Computed values

## NaAlS2 in R3m
MS2 results
theoretical band gap: 2.99 eV

## cubic AuCuLu2 in Fm-3m, on the lattice of Y2CuAu
GGA-PBEsol results
theoretical band gap: 0.00 eV

## CdPbSeTe in P3m1, at 4.5 GPa
rVV10 results
theoretical band gap: 0.00 eV

## orthorhombic I5LiNaRb3 in Imm2
HISS results
theoretical band gap: 4.88 eV

## trigonal CuPtSb2 in P-3m1, on the lattice of NiCuSb2
LDA results
theoretical band gap: 0.00 eV

## tetragonal HfN2OTi in I4mm
HSE12 results
theoretical band gap: 2.52 eV

## orthorhombic Al4InP3Se3 in Pmm2, on the lattice of Al4GaP3Se3
HSE results
theoretical band gap: 1.81 eV

## Rb3ClBr2 in P-3m1, at 0.5 GPa
DD-RSH-CAM results
theoretical band gap: 7.94 eV